First-principles data

[r2SCAN meta-GGA] SiC (space group P63mc), 4H polytype, in uniaxial strain normal to (11-20), lateral lattice held: length of the most stretched Si–C bond at 0% tensile strain = 1.885 Å, length of the most stretched Si–C bond at 1.2% tensile strain = 1.897 Å, length of the most stretched Si–C bond at 3% tensile strain = 1.915 Å, length of the most stretched Si–C bond at 6% tensile strain = 1.949 Å, length of the most stretched Si–C bond at 9% tensile strain = 1.984 Å, length of the most stretched Si–C bond at 12% tensile strain = 2.022 Å